Computed values

AlBP2 [P3m1], +0.5% uniaxial strain along [1-100] by PET-OMAD-S (machine-learned potential) -> mean phonon thermal conductivity κph at a temperature of 300 K 55.62 W/(m K), κL (⊥ c, 300 K) 58.80 W/(m K), κL along the c axis at 300 K 49.24 W/(m K), κl,avg (300 K, no isotope scattering) 56.41 W/(m K)
As4 Ga2 In3 Sb1 [R3m, rhombohedral] by r2SCAN+D3(BJ)-ATM -> computed electronic band gap 0.00 eV
BaScAgS2Se [Cmcm], at 2 GPa by DFT-HSE06 -> computed electronic band gap 1.93 eV
MgZnSn2As4 [I-4] by PBEsol+D3(BJ) -> computed minimum vertical band gap 0.269 eV
Au1 Na1 Rb1 Sb1 [Ama2, orthorhombic] by r2SCAN+D4 -> computed electronic band gap 1.09 eV
NiCu3 [Pmmm] by HISS -> computed electronic band gap 0.00 eV; vs experiment: Cu0.75Ni0.25 (alloy, Fm-3m): band gap = 0 eV (metallic, no gap)
Al1 Ga2 P1 Sb2 [Imm2, orthorhombic] by PET-OMAD-S (machine-learned potential) -> heat of formation -0.19 eV per atom
CaZrCo2 [P4/mmm], on the lattice of CaZrIr2 by DFT-r2SCAN -> minimum optical phonon frequency ω_min at the Γ point (imaginary modes negative) 113.5 1/cm